Simulation summary

formula; symmetry; theory; result
RhFeKS3; P21/m, No. 11; r2SCAN; "avg. Bader vol. (K) 21.0 Å3; avg. Bader vol. (Fe) 11.3 Å3; avg. Bader vol. (Rh) 14.3 Å3; avg. Bader vol. (S) 25.4 Å3"
CsLuP2Se7; C2; r2SCAN+rVV10; "avg. Bader vol. (Cs) 39.4 Å3; avg. Bader vol. (Lu) 14.8 Å3; avg. Bader vol. (P) 14.9 Å3; avg. Bader vol. (Se) 34.9 Å3"
CeAsO3; P21/m; r2SCAN+U; "avg. Bader vol. (Ce) 17.4 Å3; avg. Bader vol. (As) 12.4 Å3; avg. Bader vol. (O) 13.2 Å3"
SrPb2OsO6; P21/c; r2SCAN; "avg. Bader vol. (Sr) 16.5 Å3; avg. Bader vol. (Pb) 21.5 Å3; avg. Bader vol. (Os) 10.1 Å3; avg. Bader vol. (O) 13.5 Å3"
In2Se; C2/m; r2SCAN+rVV10; "avg. Bader vol. (In) 25.4 Å3; avg. Bader vol. (Se) 29.6 Å3"
ZnCo2Hf; P4/mmm, No. 123; r2SCAN; "avg. Bader vol. (Hf) 12.7 Å3; avg. Bader vol. (Co) 14.0 Å3; avg. Bader vol. (Zn) 13.0 Å3"
CuMoNb2; P4/mmm, No. 123; r2SCAN; "avg. Bader vol. (Nb) 15.2 Å3; avg. Bader vol. (Mo) 17.8 Å3; avg. Bader vol. (Cu) 15.3 Å3"
SnPt6Sr2Si; C2/m, No. 12; r2SCAN; "avg. Bader vol. (Sr) 19.0 Å3; avg. Bader vol. (Pt) 24.7 Å3; avg. Bader vol. (Sn) 19.8 Å3; avg. Bader vol. (Si) 9.9 Å3"
TaMnCoIr; Pmmm; r2SCAN; "avg. Bader vol. (Ta) 13.2 Å3; avg. Bader vol. (Mn) 10.8 Å3; avg. Bader vol. (Co) 13.6 Å3; avg. Bader vol. (Ir) 20.3 Å3"
TbVB4; Pbam; r2SCAN; "avg. Bader vol. (Tb) 13.9 Å3; avg. Bader vol. (V) 9.2 Å3; avg. Bader vol. (B) 9.3 Å3"
VO2; C2/c, No. 15; r2SCAN+U; "avg. Bader vol. (V) 7.0 Å3; avg. Bader vol. (O) 13.5 Å3"
Mg5Cu6Zn; Immm; r2SCAN; "avg. Bader vol. (Mg) 5.8 Å3; avg. Bader vol. (Cu) 22.2 Å3; avg. Bader vol. (Zn) 14.1 Å3"
La5Ir2Ge5; C2/m; r2SCAN; "avg. Bader vol. (La) 23.0 Å3; avg. Bader vol. (Ir) 25.4 Å3; avg. Bader vol. (Ge) 27.0 Å3"
Pa2CeNa3Te6; C2/m, No. 12; r2SCAN+rVV10; "avg. Bader vol. (Na) 10.0 Å3; avg. Bader vol. (Ce) 23.1 Å3; avg. Bader vol. (Pa) 24.5 Å3; avg. Bader vol. (Te) 47.5 Å3"
Ca3Cu3As4O16; C2, No. 5; r2SCAN+U; "avg. Bader vol. (Ca) 12.5 Å3; avg. Bader vol. (Cu) 10.4 Å3; avg. Bader vol. (As) 7.8 Å3; avg. Bader vol. (O) 15.7 Å3"
AgNi4La2Ge3; P-4m2, No. 115; r2SCAN; "avg. Bader vol. (La) 20.7 Å3; avg. Bader vol. (Ni) 14.8 Å3; avg. Bader vol. (Ag) 18.3 Å3; avg. Bader vol. (Ge) 18.5 Å3"
C24H42As2Br2Pd; P-1, No. 2; r2SCAN+rVV10; "avg. Bader vol. (Pd) 21.7 Å3; avg. Bader vol. (C) 10.8 Å3; avg. Bader vol. (As) 14.9 Å3; avg. Bader vol. (H) 6.6 Å3; avg. Bader vol. (Br) 38.7 Å3"
PbAgLiCl6; P-31c, No. 163; r2SCAN+rVV10; "avg. Bader vol. (Li) 3.6 Å3; avg. Bader vol. (Ag) 18.6 Å3; avg. Bader vol. (Pb) 16.9 Å3; avg. Bader vol. (Cl) 28.8 Å3"
AgGaAl2; C2/c; r2SCAN; "avg. Bader vol. (Ag) 20.7 Å3; avg. Bader vol. (Ga) 19.2 Å3; avg. Bader vol. (Al) 13.2 Å3"
Tl2K3CsBr6; C2/m, No. 12; r2SCAN+rVV10; "avg. Bader vol. (Cs) 38.4 Å3; avg. Bader vol. (K) 22.1 Å3; avg. Bader vol. (Tl) 34.5 Å3; avg. Bader vol. (Br) 45.2 Å3"
Sm2GeB2O8; Pbcn, No. 60; r2SCAN; "avg. Bader vol. (Sm) 14.9 Å3; avg. Bader vol. (Ge) 7.6 Å3; avg. Bader vol. (B) 1.2 Å3; avg. Bader vol. (O) 12.8 Å3"
Ca2Fr3I2Br5; I4/mmm, No. 139; r2SCAN+rVV10; "avg. Bader vol. (Fr) 45.0 Å3; avg. Bader vol. (Ca) 13.5 Å3; avg. Bader vol. (I) 59.8 Å3; avg. Bader vol. (Br) 40.3 Å3"
NbCoBa2O6; I4/mmm, No. 139; r2SCAN+U; "avg. Bader vol. (Ba) 20.9 Å3; avg. Bader vol. (Co) 7.9 Å3; avg. Bader vol. (Nb) 8.8 Å3; avg. Bader vol. (O) 12.4 Å3"
Li4RhH6; R-3c; r2SCAN; "avg. Bader vol. (Li) 3.7 Å3; avg. Bader vol. (Rh) 18.5 Å3; avg. Bader vol. (H) 10.2 Å3"